First-principles data

We ran LAK on r2SCAN geometries on an O atom (bonded to 1 In and 3 Ga; 3.52 Å from the defect) at interstitial H (charge -1; as a hydroxyl; nearest metals Ga at 2.4 Å, In at 2.7 Å, In at 2.8 Å, Ga at 3.0 Å and Ga at 3.1 Å) in amorphous indium gallium oxide with an atomic In:Ga ratio of 1:1 (remark: such values missed their lab check; a learned potential made the glass; it may ionize in a larger cell; metals trap two of the electrons, and in HSE06 such forms are almost never as stable as charge +1; the sign means little, as η is near 1) and found that its ¹⁷O QCC (C_Q) is -3.47 MHz.

When the As-As pair (AsB–AsB) in cubic BAs [F-43m] (charge 0, atom: B with 4 As at 2.05 to 2.09 Å, 3.5 Å from the defect) is calculated with r2SCAN ΔSCF (remark: such values missed their lab check, which had only other elements; one k-point can split like atoms by about 0.3 eV), the B 1s core-level shift relative to the perfect crystal is 0.11 eV, the initial-state term of ΔEB(B 1s) (defective minus perfect crystal) is 0.16 eV and the screening contribution to the B 1s binding-energy shift with respect to the pristine crystal is -0.05 eV.